| Crystal | Case | Theory | Remark | Result |
|---|---|---|---|---|
| amorphous form of InGaZnO4 | O atom (of a hydroxyl; neighbours In at 2.12 Å (which has 6 O), In at 2.13 Å (6 O); H at 0.963 Å; 0.96 Å from the defect) at interstitial H (charge +1; as a hydroxyl; nearest metals In at 2.6 Å, In at 2.7 Å, Ga at 3.0 Å, Ga at 3.0 Å and Zn at 3.4 Å), spectrum broadened by 1 eV, photon energies calibrated using the experimental ZnO peak | r²SCAN with half a core hole | not checked against measurements; a learned potential made the glass | σ_peak (O K-edge absorption, 1st of 3 peaks) 0.91 Mb; oxygen K-edge photoabsorption cross section at peak 2 of 3 1.17 Mb; absolute height of the 3rd of 3 oxygen K-edge absorption peaks 0.77 Mb |
| methylated amorphous SiO2 (a model of SiOCH), with 2.8 Si-CH3 and 1.4 OH per nm² | reaction O-H* + Ru(tmm)(CO)3 → O-Ru(CO)3(tmm·H)* (Ru(tmm)(CO)3 = tricarbonyl(trimethylenemethane)ruthenium) at a full inhibitor layer of butyltrihydroxysilane (bound by Si(nBu)(OH)3 → SiC4H11O3* + H*; 2.8 per nm²), 1.45 nm² cell | rev-vdW-DF2//r²SCAN+rVV10 | not checked against measurements; one patch of a glass that a learned potential made; the slab may have a lower form | energy change of reaction from isolated reactants to adsorbed products 1.10 eV |